First-principles data

Crystal & Method & Remark & Exchange rate per path with a surface atom at 25 °C [s⁻¹] & Exchange rate per path with a surface atom at 100 °C [s⁻¹] & Exchange rate per path with a surface atom at 250 °C [s⁻¹] & Exchange rate per path with a surface atom at 400 °C [s⁻¹] \\
\hline
single Ru adatom on Co(0001) with Sn in a quarter of its top layer & transition-state theory on r2SCAN+rVV10 with RPBE's prefactor & not checked against measurements; the added element's arrangement is assumed; the prefactor is assumed, and may be tenfold off & 3.9e-11 & 1.4e-06 & 0.23 & 170 \\
single adsorbed Cu atom on Cu(100) surface-alloyed with Au to 25% of the top layer & transition-state theory on RPBE with r2SCAN+rVV10's prefactor & not checked against measurements; the added element's arrangement is assumed; the prefactor is assumed, and may be tenfold off & 1100 & 89000 & 1.4e+07 & 2.2e+08 \\
single Cu adatom on Ta(110) with Ge in a quarter of its top layer & transition-state theory on RPBE with r2SCAN+rVV10's prefactor & not checked against measurements; the clean slab's structure differs between functionals; the added element's arrangement is assumed; the prefactor is assumed, and may be tenfold off & 380000 & 9.6e+06 & 3.8e+08 & 3e+09 \\
Rh adatom on W(211) & transition-state theory on RPBE with PBEsol's prefactor & the same calculation in r2SCAN+rVV10 missed its lab check on barriers; the prefactor is assumed, and may be tenfold off & 6.9e-20 & 1.4e-13 & 2.3e-06 & 0.023 \\
a single W adatom on Mo(110) with Si in a quarter of its top layer & transition-state theory on r2SCAN+rVV10 & not checked against measurements; the added element's arrangement is assumed; the prefactor is assumed, and may be tenfold off & 0.33 & 130 & 130000 & 5.6e+06 \\